DFT results

compound  symmetry  case  method  result  measured
Ta$_{5}$W$_{4}$Al  No. 123  (110) face, film 4.6 angstroms in thickness  HSE12s  density of states within about 0.2 eV of the Fermi energy 0.975 states/eV per atom  -
Ti$_{2}$Rh$_{2}$AsP  No. 115  -  DFT-r2SCAN  Debye temperature from elastic constants 398.9 K  -
LaAg$_{2}$SnGe  No. 107  -  PET-OMAD-S (machine-learned potential)  elastic stiffness constant C$_{44}$ 34.19 GPa; Voigt-Reuss-Hill Poisson ratio ν$_{VRH}$ 0.328; isotropic aggregate V$_{P}$ 3.752 km/s; aggregate shear-wave velocity V$_{S}$ 1.900 km/s; Debye temperature from elastic constants 226.2 K  -
kesterite Cu2ZnSnSe4  I-4  Na substituting for Cu (site 2 of 2), 1 in 10  PBE0-1/3+SOC  computed largest spacing between adjacent energy levels near the Fermi level 2.235 eV; computed energy of the lowest unoccupied state relative to the highest occupied state 2.235 eV  undoped Cu2ZnSnSe4 (kesterite, I-4): band gap = 1.0 eV (approximate value)
Mg$_{5}$Zn$_{2}$In  No. 69  neutral Zn on the In site (Zn$_{\mathrm{In}}$), 32-atom supercell  DFT-r2SCAN  density of states within about 0.4 eV of the Fermi energy 0.358 states/eV per atom  -
YbRu$_{2}$Si$_{2}$  -  thin (100)-oriented layer, slab thickness of about 8 Å  HSEsol  work function 4.5 eV  -
MgMn$_{2}$Te$_{4}$  No. 141  -  PBEsol+DMFT  maximum dynamically screened moment of a d shell in the paramagnetic state 3.955 μB; largest instantaneous d-shell magnetic moment 4.060 μB  -
MoInO$_{4}$  No. 65  (010) face, film 10.2 angstroms in thickness  vdW-DF-C09  highest spin magnetic moment among all atomic sites 0.878 μB  -